DFT results

Task: estimate the harmonic transition-state theory on r2SCAN+rVV10//rev-vdW-DF2 result for CH3NC* → CH3N* + C* on Al-terminated RuAl(100) (remark: the same calculation in rev-vdW-DF2 missed its lab check on barriers).
Answer: log₁₀ of the forward rate constant kf (s⁻¹) at 200 °C -0.3, log₁₀ of the forward rate constant kf (s⁻¹) at 300 °C 2.1, log₁₀ of the forward rate constant kf (s⁻¹) at 400 °C 3.8 and log10(k_rev/s⁻¹) at 300 °C, per site at unit coverages 5.6